formula	system	functional	remark	log10 of an upper bound on the total one-step unimolecular decomposition rate in s⁻¹ at 100 °C
gaseous Al(CH3)Br2	p = 10 Pa, p(N2) = 100 Pa	unimolecular rate theory on r2SCAN-D4//PBE0-D3(BJ)	the same calculation in ωB97M-V missed its lab check on main-group rates	-26.5